Simulation summary

We ran BEEF-vdW on Ti₆V₆Mn₂Cu in Fmmm, no. 69 (remark: doubtful: it includes the strain energy of another functional's geometry) and found that its formation energy from the elements is -0.1 eV per atom.
We ran rVV10 on an atomically thin sheet of SnTe in Pnma, no. 62 (1 layer) and found that its formation energy from the elements is -0.1 eV per atom.
When Hg₂SSe in I-42d, no. 122 is calculated with PBEsol (remark: doubtful), the formation energy from the elements is -0.2 eV per atom.
We ran r²SCAN on Sc₂Hf₂Pd₉Pt₃ in I4/mmm, no. 139 and found that its formation energy from the elements is -1.0 eV per atom.